DFT results

Mg3La3Cu3As5P (No. 157) by PBE0 (remark: doubtful: it includes the strain energy of another functional's geometry) => alloy formation enthalpy from the P3m1 parent compounds MgLaCuP2 and MgLaCuAs2 4.219 meV/atom
Ca2Pt4GaSn3 (No. 115), neutral interstitial hydrogen atom (H_i), 30-atom supercell by PBEsol => density of states within about 0.4 eV of the Fermi energy 0.456 states/eV per atom
Ca2MnO4 (No. 55) by r2SCAN => magnetic moment per atom 0.43 μB per atom
InGa2Al5N8 (No. 25) by AM05 => calculated widest DOS gap near the Fermi level EF 1.793 eV, calculated gap between the highest occupied and lowest unoccupied levels 1.793 eV
IrWO5 (No. 38) by optB86b-vdW => density of states within about 0.4 eV of the Fermi energy 0.282 states/eV per atom
Ir5Al (No. 65), silver-on-iridium substitution (Ag_Ir) (site 1 of 3), 1/30 substitution by PET-OMat-S (machine-learned potential) => ΔE_sub 1.12 eV
Nb6MnRh (No. 200) by r2SCAN => density of states within about 0.4 eV of the Fermi energy 0.843 states/eV per atom
Ag3SbF12 (No. 2), neutral vacant fluorine site (Va_F) (site 1 of 6), 32-atom supercell by HSE06 (remark: doubtful) => calculated widest DOS gap near the Fermi level EF 1.566 eV